Simulation summary

Rb3Bi(AsO4)2 (P-3m1, trigonal) was studied in r²SCAN, where its hole effective mass in the ab plane equals 1.2 m₀ and its hole eff. mass (c direction) equals 2.0 m₀.